Calculated properties

The etch step PF3(g) → F (on 2 Hf) + PF2 (on 1 Hf and 1 O) (PF3 breaking its P-F bond) on clean m-HfO₂(001) (1.06 nm² surface cell) was studied in transition-state theory on HSE06-D3(BJ)//r2SCAN+rVV10 (remark: not checked against measurements; the surface is metastable, as it has a lower form), where its log10 of the unimolecular rate constant in s⁻¹ at 25 °C, adsorbed state to transition state equals 11.4, its log10 of the unimolecular rate constant in s⁻¹ at 250 °C, adsorbed state to transition state equals 11.7 and its log10 of the unimolecular rate constant in s⁻¹ at 600 °C, adsorbed state to transition state equals 11.9.

Within r2SCAN+rVV10, the etch step (*O)2SiF2 + H2O(g) → (*O)SiF2(OH) + *OH (H2O breaking the Si-O back bond) on F-terminated α-quartz SiO₂(0001) (9.7 F/nm²) (1.44 nm² surface cell) (remark: one edge is a state of the slab's back) is found to have a HOMO level of the slab before the etch step (E_vac = 0) of -9.36 eV and an E_LUMO − E_vac of the slab before reaction of -2.79 eV.

the gas-phase DEA channel TiCl₃(OCH₂CF₃) + e⁻ → TiCl₃⁻ + OCH₂CF₃ was studied in ωB97M-V//ωB97X-D3(BJ) (remark: not checked against measurements), where its 0 K thermochemical threshold energy equals 1.60 eV.

Within r2SCAN, a Zn atom (bonded to 4 O; 3.66 Å from the defect) at an O vacancy (charge 0; the missing O was bonded to 2 Ga and 1 Zn; nearest metals In at 2.1 Å, Zn at 2.1 Å, Ga at 2.2 Å, Ga at 2.9 Å and In at 3.2 Å) in amorphous InGaZnO4 (remark: not checked against measurements; a learned potential made the glass; with the core hole its sign may differ) is found to have an initial-state Zn 1s binding energy relative to the average for zinc in the defect-free film of 0.54 eV and a change in the atom's initial-state Zn 1s binding energy on introducing the defect of -0.01 eV.

Within RPBE//rev-vdW-DF2, the reaction Cu(Cp)* → Cu(cyclo[CCHCHCHCH])* + H* on Al-terminated θ-CuAl2(001) (remark: this method puts whole depositions too far uphill) is found to have an energy of reaction with all species adsorbed separately of 0.50 eV.

CCHCO adsorbed on Mo(110) was studied in optB88-vdW//rev-vdW-DF2 (remark: the same calculation in rev-vdW-DF2 missed its lab check), where its formation energy w.r.t. CH₄(g) + H₂O(g) + H₂(g) equals 2.43 eV.

The band of the rock of CH3 bonded to C (mixed with the C-C stretch of CH2 bonded to C and Si; C-C stretch of CH3 bonded to C; the 2nd highest in wavenumber of 3 such; one mode per cell) at the reacting site after the step Si-H* + Si(nPr)Cl3 → Si-Si(nPr)Cl2* + HCl on H-passivated Si(100)-2×1 surface made up of H–Si–Si–H dimers (cell area 1.2 nm²) was studied in r2SCAN+rVV10 (remark: not checked against measurements; this method's intensities are noisy on Si and Ge, and weak ones by twofold or more; the product may have lower forms), where its absolute IR intensity A per cell (E-field perpendicular to the surface) equals 0.6 km/mol.

C₂H₄ on the (0001) surface of ruthenium was studied in detailed balance with unit sticking on optB88-vdW//rev-vdW-DF2 (remark: the same calculation in rev-vdW-DF2 missed its lab check on binding energies), where its log10 k_des(200 °C) in s⁻¹ equals 3.3, its log10 k_des(300 °C) in s⁻¹ equals 5.6 and its log10 k_des(400 °C) in s⁻¹ equals 7.3.